Computed values

AgKO (space group I4/mmm, No. 139) was studied in r2SCAN+rVV10, where its maximum n⁷p²/(ρv) for Brillouin scattering equals 289 10⁻⁹ m² s/kg, its pressure coefficient of the mean refractive index equals 18.10 10⁻³ per GPa, its maximum stress-optic coefficient equals 14.5 per TPa and its highest AO figure of merit for longitudinal acoustic waves equals 16.96 10⁻¹⁵ s³/kg.
Within r2SCAN with independent particles and HSE06's gap, at long wavelengths, Li2TcN3 (space group Cmc21) is found to have a zero-frequency birefringence at the independent-particle level of 0.139 and a zero-frequency IPA refractive index n(0) of 2.60.
Within r2SCAN meta-GGA, PbHgTb (space group P6₃mc, No. 186) (remark: 4f levels left out) is found to have a calculated band gap E_g of 0.00 eV.
beta-Ta₂N was studied in r2SCAN, from the optical spectrum, where its free-carrier plasma frequency ω_p equals 4.02 eV.
TiGe₂O₆ (space group C2, No. 5) was studied in HSE06 hybrid DFT, where its calculated E_g^dir equals 6.20 eV.
ScPO₄ (space group Cmcm, No. 63) was studied in PET-OMAD, Reuss's bound at 300 K (on a structure that the potential relaxed and DFT didn't), where its MLFF Reuss bound on the bulk modulus at T = 300 K equals 60 GPa.
BiNaS₂ (space group C2/c, No. 15) was studied in r2SCAN meta-GGA, where its ε_s equals 38.1.
Re₂TlCsO₈ (space group R3̄, No. 148) was studied in r2SCAN+rVV10, where its magnetization M equals 0.00 μ_B/atom.